{"compound": "orthorhombic iron diselenide (1 0 0)", "system": "outermost layer Se, subsurface Fe, from the bulk band edges", "method": "hybrid DFT (HSE06)", "ionization energy [eV]": 6.02}